r2SCAN+rVV10 gives a 6-atom Pd cluster on bare rutile TiO2(110) (lowest form found, unreacted with the surface) (remark: this method missed its lab check; this method wrongly makes the bulk metal magnetic; depends on the slab's thickness) an excess energy per atom relative to the bulk metal of 1.45 eV.